With ωB97M-V//ωB97X-D3(BJ), we obtain for the unimolecular decomposition of SiH2Br(g) to SiHBr(g) and H(g) (remark: not checked against measurements) an energy required to break the bond at T = 0 K of 2.37 eV.
With B3LYP-D4/C-PCM, we obtain for Si–Si oxidation by HO2⁻(aq) in silicon modeled as the SiH2(OH)-SiH(SiH3)2 cluster (stepwise oxidative pathway, 1 M etchant, 3 added explicit waters) (remark: this method missed its lab check) a ΔG at 25 °C from the lower to the upper of the two points defining the ωB97M-V barrier of 43.2 kJ/mol.
Calculations on the intermediate in the aqueous cleavage of the Si-F bond of Si(SiH3)3-F (a cluster model of silicon after a halogen's etch) by water (helped by HF) (3 further explicit waters, etchant at 1 mol/L, associative path; at this point: adduct) with ωB97M-V/SMD//B3LYP-D4 yield a WBI of the Si–F bond to the leaving group of 0.45, an intrinsic atomic orbital (IAO) charge on the Si center of 0.49 e, a q_IAO(leaving F) of -0.59 e and a Wiberg bond order of the new Si–O bond of 0.20.
Calculations on gaseous BMe3(OH2) (name: aquatrimethylboron) with PBE0-D3(BJ)//ωB97X-D3(BJ) (remark: not checked against measurements; the ion is at best metastable; a dipole-bound anion wouldn't show in this basis) yield an electron affinity (adiabatic, anion in loosely held pieces) of -0.57 eV.
Calculations on gaseous TiH2 (name: titanium dihydride) with ωB97M-V//ωB97X-D3(BJ) (remark: not checked against measurements) yield a first vertical ionization energy of 7.67 eV and an adiabatic ionization energy (rearranged cation) of 6.90 eV.
Calculations on the gas-phase reaction ScI → Sc + I with a collision-limit estimate on ωB97M(2)//PBE0-D3(BJ) (remark: not checked against measurements; a ground state's spin is unsure) yield a log10 of an upper bound on the high-pressure rate constant in s⁻¹ at 200 °C of -15.5, a log10 of an upper bound on the high-pressure rate constant in s⁻¹ at 300 °C of -10.2 and a log10 of an upper bound on the high-pressure rate constant in s⁻¹ at 400 °C of -6.4.
With r2SCAN, we obtain for interstitial F in zinc-blende SiGe (space group F-43m) (an ordered alloy, charge -1, C3v symmetry, local vibrational mode: the 2nd highest of 3, in a phonon gap) (remark: its lab check passed, but had no case like this; the cell may be too small; may depend on the cell's size and k-points) an isotopic shift Δν in the harmonic approximation (³⁰Si relative to ²⁸Si at a site 1.85 Å from the F of the defect) of -3.0 1/cm.
With PBE0-D3(BJ)/SMD//B3LYP-D4 with no outer waters, we obtain for the aqueous conversion of [Co(HO2)(H2O)5]⁺ (octahedral, quartet, ligand bound by 1 O, protonated at O) to [Co(HO2)(H2O)4]⁺ (trigonal bipyramidal, quartet, ligand bound by 1 O, protonated at O) (balanced by liquid water; ligand, in any protonation state: peroxide) (remark: not checked against measurements) a ΔG⦵ at 25 °C of 4.7 kJ/mol.
Calculations on the reaction MoO2Cl2 → MoO2Cl2* (between the inhibitors) at a full inhibitor layer of 1-hexyne (bound by BuCCH → C6H9* + ½ H2; 5.9 per nm²), less one molecule per cell, on pristine Mo(110) (1.54 nm² periodic slab, gas held at 10 Pa) with transition-state theory on optB88-vdW//r²SCAN+rVV10 (remark: not checked against measurements; from a constrained structure, not a true saddle; the top may be a constrained point on the way into the layer; with estimated vibrations) yield a log10 of the surface reaction rate constant relative to the adsorbed state, k in s⁻¹, T = 400 °C of 8.1.
Calculations on the I-transfer step from adsorbed CoI2 to the Co(0001) surface, CoI2* → CoI* + I* with optB88-vdW//rev-vdW-DF2 (remark: this method puts whole depositions too far uphill) yield a reaction energy at infinite separation of the adsorbed species of 0.05 eV.
Calculations on the acid hydrolysis of the Si–Br bond in SiH2(SiH3)–Br (a cluster model of halogen-etched silicon) by H3O⁺ in aqueous solution (associative pathway, 3 additional explicit waters, etchant concentration 1 mol/L) with ωB97M-V/SMD//B3LYP-D4 (remark: this method missed its lab check; no saddle was found, so a constrained structure stands in for it; probably too high, as the hydronium must stay beside the bond) yield a ΔG_TS1 relative to the sum of the isolated reactants (Si–O bond making, T = 25 °C) of 54.4 kJ/mol.
Calculations on isolated Ru_ad on Cu(100) (biaxial tension, ε = 1.5%) with transition-state theory on RPBE with r²SCAN+rVV10's prefactor (remark: not checked against measurements; the prefactor is assumed, and may be tenfold off) yield an adatom-surface atom exchange rate per path at 25 °C of 35000 s⁻¹, an adatom-surface atom exchange rate per path at 100 °C of 1.5e+06 s⁻¹, an adatom-surface atom exchange rate per path at 250 °C of 1e+08 s⁻¹ and an adatom-surface atom exchange rate per path at 400 °C of 1.1e+09 s⁻¹.